Computed values

[derived from the study of a defect (r2SCAN, against HSE06's band edges), and from the study of self-trapping (r2SCAN, with the carrier's self-interaction removed)] ordered Ge₀.₇₅Si₀.₂₅O₂ (Cmmm): ΔE for replacing h⁺ with H⁺ = -1.22 eV